Simulation summary

| crystal | space group | system | method | remark | result |
|---|---|---|---|---|---|
| bare Cu(100) | - | surface Cu atom (bonded to 8 Cu, and to Cl and Si of the adsorbate; 0.1 Å above the adsorbate-free surface's top heavy atom; one of 2 alike) beside reacted SiHCl3 (split into Cl2HSi (on Cu) and Cl (on Cu)), coverage 0.99 per nm² | r²SCAN on r²SCAN+rVV10 geometries | other products may be lower | ground-state QTAIM charge of Cu 0.11 e; Bader charge of Cu with the core hole (hole charge included) 0.60 e; peak-to-peak variation of the initial-state copper 2p3/2 shift among like atoms 0.28 eV |
| monoclinic HfO2 | - | Al at the Hf position adjacent to Si at the Hf position, charge 0, spin 1/2, about C1 symmetry, nucleus: Hf with 7 O at 2.02 to 2.29 Å, 2.15 Å from the atom with the most spin | HSE | a lower, rearranged state exists; the isotropic part lacks core polarization | ¹⁷⁷Hf principal hyperfine coupling constant (smallest in magnitude) -8.61 MHz; ¹⁷⁷Hf principal hyperfine coupling constant (middle by magnitude) -12.2 MHz; ¹⁷⁷Hf principal hyperfine coupling constant (largest in magnitude) -12.6 MHz |
| rutile MgF2 | P42/mnm | Bi on Mg's site, in the growth that favours it most, with chemical potentials relative to the elements of 0 eV for Bi and -4.55 eV for Mg | r²SCAN with HSE06 band edges | an unsure finite-size correction; not checked against measurements | charge-state +2 formation energy (EF at the VB maximum) -3.99 eV; charge-state -3 formation energy (EF at the VB maximum) 29.54 eV |
| w-InN | - | Zr at the In position, charge state +1 | GGA-PBEsol | the host's gap nearly or wholly closes in this functional | on-site spring constant k_min of zirconium in the most compliant direction 21.1 eV/Å²; Zr self-force constant in the principal direction of intermediate stiffness 23.1 eV/Å²; maximum principal value of the onsite force-constant tensor Φii of the zirconium atom 23.1 eV/Å² |
| Al3As4In | P-43m | K at the In position, chemically ordered alloy | HSE | - | maximum stable charge state 1 e; lowest stable charge state q -2 e |
| amorphous In-Zn-O with In:Zn = 1:2 | - | In atom (with a share of the trapped electrons; neighbours O at 2.06, 2.07, 2.23 and 2.27 Å; nearest metal In at 2.66 Å; 2.91 Å from the defect) at interstitial H (charge -1; as a hydroxyl; nearest metals Zn at 2.4 Å, Zn at 2.5 Å, In at 2.9 Å, Zn at 3.0 Å and In at 3.1 Å) | LAK on r²SCAN geometries | such values missed their lab check, which had only other elements; a learned potential made the glass; it may ionize in a larger cell; metals trap two of the electrons, and in HSE06 such forms are almost never as stable as charge +1; includes a lasting rearrangement of the glass; the sign means little, as η is near 1 | QCC C_Q for In-115 -336 MHz; electric field gradient asymmetry parameter 0.91 |
| single N atom inserted into amorphous Mo2C | - | zero-point energy omitted, average of the model structures | RPBE on rescaled r²SCAN geometries | not checked against measurements; a saddle's energy may be too low, if the glass itself settled; a most stable site has a host atom moved to another place, and a lower one may have been missed; a cell of the glass isn't fully settled; the settled glass's own saddles weren't calculated, which makes the barrier unsure; for H in metallic glasses such barriers are mostly above the measured ones; a learned potential made the glass | diffusion energy barrier 2.26 eV |
| α-cristobalite SiO2(101) with 4.9 single silanols per nm² | - | etch step (*CH2)SiF(CH3)2 + HF(g) + NH3(g) → *CH3 + NH3(g) + SiF2(CH3)2(g) (HF breaking the last Si-C back bond, with NH3 as the proton's relay), 1.63 nm² cell | rev-vdW-DF2//r²SCAN+rVV10 | r2SCAN+rVV10 missed its lab check on barriers; a higher saddle may lie on the way | energy barrier from the adsorbed reactants to the transition state 1.67 eV; transition-state energy minus the sum of the isolated reactant energies 0.11 eV; ΔE‡_rev (adsorbed products → TS) 2.24 eV; overall Ea (max. rise from any state to a later one, incl. desorption) 1.67 eV |